Calculated properties

compound & symmetry & case & theory & quadrupole coupling eQVzz/h of ⁶⁹Ga [MHz] & net spin on the atom (in its Voronoi cell) [electrons] \\
\hline
wurtzite GaN & P63mc & Sr on Ga's site, charge 0, spin 1/2, about Cs symmetry, nucleus: Ga with 4 N at 1.93 to 1.95 Å, 4.61 Å from the atom with the most spin, mean of 2 alike & PBEsol on HSE06 geometries & -4.15 & 0.004 \\
β-Ga$_{2}$O$_{3}$ & C2/m, #12 & Rh on the Ga site ($\mathrm{Rh_{Ga}}$), charge +1, spin 1/2, on the Ga site with 6 O at a mean 2.00 Å, about Cs symmetry, nucleus: Ga with 6 O at 1.92 to 2.13 Å, 3.12 Å from the atom with the most spin, mean of 2 alike & PBEsol on HSE06 geometries & 10.2 & 0.002 \\